{"formula": "Fe3Co2Ni", "sg": "P4/mmm", "case": "(110) surface, 4.1 Å film", "xc": "MEAM (force field)", "surface energy [J m-2]": 2.09}
{"formula": "Ti3GaAl2", "case": "(001) film, about 14 Å thick ({101} on the underlying tetragonal axes), with Sn for the outermost Al", "xc": "rev-vdW-DF2", "N(E) within ~0.2 eV of EF [states/eV per atom]": 0.865}
{"formula": "rhombohedral TaGe2Sb", "sg": "#160", "case": "(11-20) slab, 3.7 Å thick layer", "xc": "DFT-PBEsol", "avg. NN distance rNN [Å]": 2.509, "separation of the film's two opposite outermost atomic planes [Å]": 2.866, "shortest interatomic distance [Å]": 2.458}
{"formula": "monoclinic YSc5N6", "sg": "#10", "xc": "DFT-r2SCAN", "a-axis length [Å]": 5.612, "b-axis length [Å]": 3.238, "unit cell dimension c [Å]": 7.931, "D_calc [g/cc]": 4.582, "avg. NN distance rNN [Å]": 2.258, "interaxial angle β in the conventional cell [deg]": 90.02}